Task: estimate the G0W0@ωB97X-D3(BJ)//ωB97X-D3(BJ) result for gaseous BMe2(OPh) (name: dimethyl(phenoxy)borane) (remark: not checked against measurements).
Answer: ionization energy of occupied level 18, counted from the highest, degenerate levels grouped 22.1 eV, ionization energy of occupied level 19, counted from the highest, degenerate levels grouped 22.8 eV, ionization energy of occupied level 20, counted from the highest, degenerate levels grouped 23.6 eV, ionization energy of occupied level 21, counted from the highest, degenerate levels grouped 26.4 eV and ionization energy of occupied level 22, counted from the highest, degenerate levels grouped 32.0 eV